Crystal  Symmetry  System  Method  n(589 nm, HSE06)  Birefringence at 589 nm from the HSE06 band structure
3C-SiC  F-43m  wavelength: 589  HSE  2.50  0.000